Simulation summary

* BaHo2NiO5 in Immm, temperature: 300, mass of: Ba, mass: 28.0: Boltzmann equation in r2SCAN+U, with Ba's mass set to 28 (remark: without scattering by spins) κph along b (300 K, Peierls–Boltzmann equation, r²SCAN+U, mass substitution on one element) 3.52 W m⁻¹ K⁻¹, κph ∥ c (300 K, phonon BTE, r2SCAN+U, mass of one atomic species changed) 3.41 W m⁻¹ K⁻¹
* Cu2Ta2O7 in P-1, temperature: 300, grain: 50, mass of: Ta, mass: 92.9: Boltzmann equation in r2SCAN+U, with Ta's mass set to 92.9 (remark: without scattering by spins) κph along b (300 K, Peierls–Boltzmann equation, r²SCAN+U, mass substitution on one element) 1.85 W m⁻¹ K⁻¹, κph ∥ c (300 K, phonon BTE, r2SCAN+U, mass of one atomic species changed) 1.79 W m⁻¹ K⁻¹, mean LTC at 300 K and 50 nm grain size from BTE calculations in r2SCAN with a Hubbard U correction after changing one element's atomic mass 1.75 W m⁻¹ K⁻¹
* tetragonal PtVO4 in I41md, temperature: 300, mass of: Pt, mass: 50.9: Boltzmann equation in r2SCAN+U, with Pt's mass set to 50.9 (remark: without scattering by spins) κph along b (300 K, Peierls–Boltzmann equation, r²SCAN+U, mass substitution on one element) 20.83 W m⁻¹ K⁻¹, κph ∥ c (300 K, phonon BTE, r2SCAN+U, mass of one atomic species changed) 32.86 W m⁻¹ K⁻¹
* spinel Ni2GeO4, temperature: 300, grain: 20, mass of: Ge, mass: 28.1: Boltzmann equation in r2SCAN+U, with Ge's mass set to 28.1 (remark: without scattering by spins) κph along b (300 K, Peierls–Boltzmann equation, r²SCAN+U, mass substitution on one element) 33.82 W m⁻¹ K⁻¹, κph ∥ c (300 K, phonon BTE, r2SCAN+U, mass of one atomic species changed) 33.82 W m⁻¹ K⁻¹, mean LTC at 300 K and 20 nm grain size from BTE calculations in r2SCAN with a Hubbard U correction after changing one element's atomic mass 6.94 W m⁻¹ K⁻¹
* MgMo2O4 in Fd-3m, temperature: 300, mass of: Mg, mass: 89.0: Boltzmann equation in r2SCAN+U, with Mg's mass set to 89 (remark: without scattering by spins) κph along b (300 K, Peierls–Boltzmann equation, r²SCAN+U, mass substitution on one element) 27.24 W m⁻¹ K⁻¹, κph ∥ c (300 K, phonon BTE, r2SCAN+U, mass of one atomic species changed) 27.24 W m⁻¹ K⁻¹
* monoclinic La2NiTiO6 in P21/c, temperature: 300, mass of: O, mass: 64.0: Boltzmann equation in r2SCAN+U, with O's mass set to 64 (remark: without scattering by spins) κph along b (300 K, Peierls–Boltzmann equation, r²SCAN+U, mass substitution on one element) 3.04 W m⁻¹ K⁻¹, κph ∥ c (300 K, phonon BTE, r2SCAN+U, mass of one atomic species changed) 3.31 W m⁻¹ K⁻¹
* LaCrTeO6 in P-31c, temperature: 300, mass of: La, mass: 69.7: Boltzmann equation in r2SCAN+U, with La's mass set to 69.7 (remark: without scattering by spins) κph along b (300 K, Peierls–Boltzmann equation, r²SCAN+U, mass substitution on one element) 9.76 W m⁻¹ K⁻¹, κph ∥ c (300 K, phonon BTE, r2SCAN+U, mass of one atomic species changed) 6.32 W m⁻¹ K⁻¹
* rhombohedral MgNi4O8 in R-3m, temperature: 300, mass of: O, mass: 48.0: Boltzmann equation in r2SCAN+U, with O's mass set to 48 (remark: without scattering by spins) κph along b (300 K, Peierls–Boltzmann equation, r²SCAN+U, mass substitution on one element) 27.49 W m⁻¹ K⁻¹, κph ∥ c (300 K, phonon BTE, r2SCAN+U, mass of one atomic species changed) 6.53 W m⁻¹ K⁻¹